Calculated properties

r2SCAN gives Cd6S5Se [C222] a Θ_D (elastic) of 210.0 K.
PBEsol gives Zn5S2SeTe2 [Cm] a Θ_D (elastic) of 273.2 K.
PBEsol predicts that Ag7AuAl2Sb [Cm] has a Θ_D (elastic) of 214.8 K.
PBEsol predicts that Sc2CuSe [Cmcm] has a Θ_D (elastic) of 356.2 K.
PBEsol gives Nb5Ge [Cmmm] a Θ_D (elastic) of 265.4 K.
r2SCAN gives Ir2CoNi [I-4m2] a Θ_D (elastic) of 453.1 K.
r2SCAN gives BeCd2HgTe4 [I-42m] a Θ_D (elastic) of 181.6 K.
PET-OMAD-S (machine-learned potential) predicts that BeZnSnGeP4 [I-4] has a Θ_D (elastic) of 408.5 K.
SevenNet-0 (machine-learned potential) predicts that Cs4RbCuSb2 [R-3m] has a Θ_D (elastic) of 119.0 K.
HSE06 gives FrAgSnCl4F2 [C2] a Θ_D (elastic) of 105.2 K.
MACE-MPA-0 (machine-learned potential) gives TaNbNiSi2 [Cm] a Θ_D (elastic) of 513.3 K.
PET-OMat-S (machine-learned potential) predicts that Sc2TaB2 [C2/c] has a Θ_D (elastic) of 413.9 K.
PBEsol predicts that ZrTiPt2Si2 [R3m] has a Θ_D (elastic) of 352.7 K.
PBEsol gives TiTaWRu [P4mm] a Θ_D (elastic) of 358.3 K.
rigid-ion Morse (force field) predicts that BaSrTi2O6 [R3m] (remark: doubtful) has a Θ_D (elastic) of 580.5 K.
r2SCAN predicts that V5PtC2 [Immm] has a Θ_D (elastic) of 411.2 K.